First-principles data

Task: estimate the HSE06 on r2SCAN geometries result for an O atom (bonded to 4 In; 2.99 Å from the defect) at an O vacancy holding one H (charge +1; as H on metal; the missing O was bonded to 4 In; nearest metals In at 2.1 Å, In at 2.1 Å, In at 2.5 Å, In at 2.9 Å and Zn at 3.7 Å) in a-In–Ga–Zn–O with cation ratio In:Ga:Zn = 10:1:1 (remark: such values missed their lab check; a learned potential made the glass).
Answer: C_Q (e²qQ/h) of ¹⁷O -2.17 MHz

Q: What does HSE06-D3(BJ)//r2SCAN+rVV10 give for the reaction C(CH3)3* → H* + CH2C(CH3)2(g) (β-hydride elimination; the group's β H atom goes to a surface Ga atom that is two bonds from its site) at the two atoms of one dimer (Ga-C(CH3)3 and bare As) on otherwise clean GaAs(001) c(4×4)α (the dimer is the middle one of its block, 1.28 nm² cell) (remark: not checked against measurements)?
A: The activation energy of the reverse reaction starting from the adsorbed products is 1.27 eV.

Q: What does DFT-r2SCAN give for argon trapped by the silicon vacancy in trimolybdenum silicide (Mo3Si) [Pm-3n] (Ar next to 12 Mo) (remark: not checked against measurements; the small cell strains the interstitial, raising its energy)?
A: The binding energy of interstitial argon to the vacancy excluding ZPE (positive for attraction) is 6.74 eV and the interstitial Ar–vacancy binding energy including zero-point energy (positive = attractive) is 6.79 eV.

Task: estimate the HSE06 on r2SCAN geometries result for Ag_i in amorphous InGaZnO4 (charge +2, mean over cells) (remark: not checked against measurements; a learned potential made the glass).
Answer: Em (10 Å, from lowest-energy site) 2.59 eV